First-principles data

clean (111) surface of copper, reaction [C8H17O3P]H* + RuO4 → [C8H17O3P]ORuO2(OH)* at a full inhibitor layer of octylphosphonic acid (bound by OctPO3H2 → PC8H18O3* + ½ H2; 5.4 per nm²), surface cell area 1.48 nm² by r2SCAN+rVV10 → H–O distance between the reacting atoms in the transition state 1.15 Å, C–O distance between the reacting atoms in the transition state 2.41 Å, C–H distance between the reacting atoms in the transition state 1.42 Å
a-HfO$_{2}$ with a surface OH coverage of 6.7 per nm², reaction O-H* + HfCp(OMe)3 → O-Hf(C5H5)(OMe)2* + MeOH (HfCp(OMe)3 = (cyclopentadienyl)trimethoxohafnium) at a full inhibitor layer of (dimethylamino)trimethylsilane (bound by SiMe3(NMe2) + H* → SiC3H9* + C2H7N; 2.5 per nm²), surface cell area 1.19 nm² by r2SCAN+rVV10 (remark: one patch of a glass that a learned potential made) → min of the two reacting H-O distances at the TS 1.10 Å, reacting H-O distance at the transition state (longer of two) 1.31 Å, min of the two reacting Hf-O distances at the TS 2.08 Å, reacting Hf-O distance at the transition state (longer of two) 2.62 Å
disordered RuO2 layer on Ru(0001), with 3.8 OH per nm² (a model of ruthenium's native oxide), reaction Ru(EtCp)2 → C14H17Ru* + H* (by C-H scission; Ru(EtCp)2 = bis(ethylcyclopentadienyl)ruthenium) at a full inhibitor layer of acetylacetone (enol) (bound by Hacac + OH* → C5H7O2* + H2O; 2.5 per nm²), less one molecule per cell,, 1.57 nm² cell by r2SCAN+rVV10 (remark: one patch of a glass that a learned potential made) → H–O distance between the reacting atoms in the transition state 1.17 Å, C–H distance between the reacting atoms in the transition state 1.57 Å, C–Ru distance between the reacting atoms in the transition state 2.14 Å
OH-covered wurtzite CoO(0001) (5.7 bridging OH/nm²) as a model for the native oxide on Co, reaction Ru(tmm)(CO)3 → C7H5O3Ru* + H* (by C-H scission, and then H2O leaves to the gas; Ru(tmm)(CO)3 = tricarbonyl(trimethylenemethane)ruthenium) at a full inhibitor layer of (dimethylamino)trimethylsilane (bound by SiMe3(NMe2) + H* → SiC3H9* + C2H7N; 2.8 per nm²), less one molecule per cell,, surface cell area 1.40 nm² by r2SCAN+rVV10 → H–O distance between the reacting atoms in the transition state 1.22 Å, C–Co distance between the reacting atoms in the transition state 2.21 Å, C–H distance between the reacting atoms in the transition state 1.43 Å, O–Co distance between the reacting atoms in the transition state 2.71 Å